First-principles data

Within r²SCAN+rVV10, trifluoroacetylacetone (enol) adsorbed on bare W(110) (coverage 0.88 per nm², intact) is found to have a shortest adsorbate–surface F–W distance of 2.58 Å, a shortest adsorbate–surface C–W distance of 2.18 Å, a shortest adsorbate–surface O–W distance of 2.00 Å, a largest change in C-O bond length on adsorption of 0.161 Å, a largest change in C-C bond length on adsorption of 0.120 Å and a largest change in C-F bond length on adsorption of 0.043 Å.